{"compound": "F-covered amorphous Al2O3 (7.2 F atoms/nm²)", "system": "ligand transfer F* + NbCl5 → Cl* + NbFCl4, which hands Cl to a top Al atom (originally bonded to 2 O and 2 F), 1.11 nm² surface cell", "method": "ωB97M-V//r2SCAN+rVV10", "remark": "not checked against measurements; one patch of a glass that a learned potential made; the surface is metastable, as it has a lower form", "adsorption energy before reaction (negative if bound) [eV]": -1.50, "reaction energy (from the separated reactants to the separated products) [eV]": -0.08, "reaction energy (from the separated reactants to the adsorbed products, before desorption) [eV]": -1.00, "desorption energy of the gaseous product [eV]": 0.93}